Within non-spin-polarized r2SCAN+rVV10//rev-vdW-DF2 in VASP, the reaction AlHBr2* → AlHBr* + Br* on Mo(110) (remark: the same calculation in rev-vdW-DF2 missed its lab check; these minima needn't be the lowest) is found to have a forward energy barrier measured from the nearest reactant-side minimum along the reaction path of 0.009 eV and a barrier of the reverse reaction from the nearest minimum on the product side of the transition state of 0.596 eV. Within HISS, Zn at the Si position in alpha-quartz O₂Si [P3₂21] (μ_tot(q = 0) = 0 μB, μ_tot(q = -1) = 1 μB) (remark: a lower electronic state was found; such values missed their lab check) is found to have a vertical emission energy for recombination of a conduction band electron with the defect in charge state 0 of 0.28 eV and a vertical optical transition energy for hole ionization at q = 0 of 8.69 eV. SrTiO₃ perovskite (1 In replacing Ti, 1 H interstitial, 8-f.u. cell) (minimum-energy configuration among those sampled, fully optimized, P1 symmetry, a ≤ b ≤ c in pseudocubic notation) was studied in LDA (remark: not checked against measurements; omits the quantum motion that keeps real SrTiO3 non-polar; includes local shifts around the defects), where its average polar shift of Ti in the a direction equals 0.035 Å, its site-averaged Ti polar displacement δ_b equals 0.002 Å and its mean polar displacement Δ_Ti along c equals 0.086 Å. A free-standing 1.01 nm diameter [100] nanowire of Pt [Fm-3m] (21 atoms per repeat, 300 K, current along the wire) was studied in GGA-PBEsol (remark: not checked against measurements), where its ballistic-limit conductance (chemical potential shift Δμ = -0.2 eV) equals 11.4 G₀, its ballistic-limit conductance (chemical potential shift Δμ = -0.1 eV) equals 13.5 G₀, its ballistic-limit conductance (chemical potential shift Δμ = +0.1 eV) equals 11.3 G₀ and its ballistic-limit conductance (chemical potential shift Δμ = +0.2 eV) equals 9.98 G₀. Within r2SCAN + T-matrix and Boltzmann transport, Ta at the Si position in 4H-CSi [P6₃mc] (1×10²⁰ cm⁻³ defects of charge +1 on quasi-cubic Si sites of the 4H lattice, mean over crystal directions, ignoring scattering by free carriers) (remark: this method missed its lab check on dopants that give free carriers; the defect's scattering is probably a little low) is found to have a phonon thermal conductivity at room temperature with defect-induced force-constant changes but no mass difference of 278 W/(m K). gaseous ZrCp2Br2 was studied in PBE0-D3(BJ), where its molecular dipole equals 4.87 D, its orbital energy of the HOMO equals -6.87 eV, its computed H-L gap equals 4.86 eV, its vibrational zero-point energy equals 451.2 kJ mol⁻¹, its S°_298 equals 488 J/(mol K) and its harmonic wavenumber of the most intense infrared absorption equals 832 cm⁻¹. Within r2SCAN+rVV10, scandium-doped wurtzite GaN (8.33% of cation sites) ((0001)-oriented film at 0% biaxial strain, single Ga₄₄Sc₄N₄₈ special quasirandom structure) (remark: not checked against measurements) is found to have a thickness coupling coefficient kt² of 2.7 %. Within PBEsol + dilute-defect thermodynamics, a Mo vacancy in Al₈Mo₃ [C2/m] (multiplicity 2, point symmetry C_2h, lattice angle β = 101°) (remark: the same calculation in r2SCAN missed its lab check on diffusion in compounds) is found to have an effective formation energy at 300 °C in the stoichiometric crystal of 1.66 eV, an effective defect formation energy E_f,eff from the local Arrhenius slope of concentration at 300 °C, off-stoichiometric with 0.2 at.% excess Al of 0.32 eV and an effective defect formation energy E_f,eff from the local Arrhenius slope of concentration at 300 °C, off-stoichiometric with 0.2 at.% excess Mo of 2.89 eV. Within transition-state theory on r2SCAN+rVV10, the reaction [C2H5O]* + Ru(dmbd)(CO)3 → [C2H5O]Ru(dmbd)(CO)2* + CO (Ru(dmbd)(CO)3 = tricarbonyl(2,3-dimethylbutadiene)ruthenium) at a full inhibitor layer of ethanol (bound by EtOH → C2H5O* + ½ H2; 5.7 per nm²) on pristine Ru(0001) (surface cell area 1.57 nm², p = 10 Pa) (remark: not checked against measurements; a spectator ligand has slipped on or left its metal; an unconfirmed saddle; with estimated vibrations) is found to have a base-10 logarithm of the Arrhenius A factor for reaction from the adsorbed precursor state in s⁻¹ at 250 °C of 11.7 and a lg(k/s⁻¹) for the reaction starting from the adsorbed state, 250 °C of -6.4. Within harmonic transition-state theory on r2SCAN+rVV10//rev-vdW-DF2, the reaction Ta((CH3)3CNH2)N* → TaN* + (CH3)3CNH2* on N-terminated ε-TaN(10-11) (remark: the same calculation in rev-vdW-DF2 missed its lab check on barriers) is found to have a log10 k_f(200 °C) in s⁻¹ of -5.6, a log10 k_f(300 °C) in s⁻¹ of -2.3, a log10 k_f(400 °C) in s⁻¹ of 0.0 and a log10 of the reverse rate coefficient in s⁻¹ per surface site at 300 °C, for unit coverages of the reacting species of -3.1. Within HSE06 on r2SCAN geometries, an O atom (bonded to 2 Ga and 1 Zn; 3.94 Å from the defect) at an O vacancy (charge +2; the missing O was bonded to 1 In, 1 Ga and 1 Zn; nearest metals Zn at 1.9 Å, In at 2.2 Å, Ga at 2.5 Å, Ga at 3.2 Å and Ga at 3.3 Å) in amorphous InGaZnO4 of low density (4.75 g/cm³) (remark: such values missed their lab check; a learned potential made the glass) is found to have a ¹⁷O C_Q of 4.35 MHz. Within B2GP-PLYP-D3(BJ)//ωB97X-D3(BJ), the dissociative attachment process e + BCl₂Br → Cl + BClBr⁻ in the gas phase (remark: not checked against measurements) is found to have a minimum energy thermochemically required for the reaction at 0 K of 3.61 eV.